Calculated properties

TiFeP [Pnma], (001) surface, 10.1 Å film; DFT (PBEsol); E_surf 3.0 J m⁻²
Li2SrSe2 [P-3m1, no. 164], (11-20) surface, thickness t = 8.6 Å; MACE-MPA-0 (machine-learned potential); E_surf 0.5 J m⁻²
Mg6AuBi2 [P-62m, no. 189], (10-10) surface, thickness t = 13.2 Å; DFT (PBEsol); E_surf 0.5 J m⁻²
Cd3S2Te [P3m1, no. 156], (11-20) surface, thickness t = 4.3 Å; DFT (r2SCAN); E_surf 0.3 J m⁻²
HfB [Cmcm], (001) surface, 11.2 Å film; optB88-vdW (remark: doubtful: it includes the strain energy of another functional's geometry); E_surf 2.8 J m⁻²
CsLiCl2 [P4/nmm, no. 129], (001) surface, thickness t = 9.4 Å; DFT (PBEsol); E_surf 0.1 J m⁻²
FeCo6Ga5 [Cmmm, no. 65], (010) surface, thickness t = 6.0 Å; hybrid DFT (HSE06) (remark: doubtful: it includes the strain energy of another functional's geometry); E_surf 1.1 J m⁻²
RuCo3Cu [R3m], (11-20) surface, 3.8 Å film; DFT (r2SCAN) (remark: doubtful: it includes the strain energy of another functional's geometry); E_surf 2.4 J m⁻²
LaAuGaAl2 [Imm2, no. 44], (100) surface, thickness t = 4.3 Å; DFT (LDA) (remark: doubtful: it includes the strain energy of another functional's geometry); E_surf 1.4 J m⁻²
FeCoSn4 [I422, no. 97], (100) surface, thickness t = 9.5 Å; PET-OMat-S (machine-learned potential); E_surf 0.7 J m⁻²
Hf5Fe4Cu [P4/mmm, no. 123], (110) surface, thickness t = 8.7 Å; DFT (r2SCAN) (remark: doubtful: the cells may be in different spin or electronic states, so their differences needn't come from the stated change); E_surf 2.0 J m⁻²
Ni2CuAl [I4/mmm, no. 139], (100) surface, thickness t = 3.7 Å; DFT (LDA) (remark: doubtful: it includes the strain energy of another functional's geometry); E_surf 2.4 J m⁻²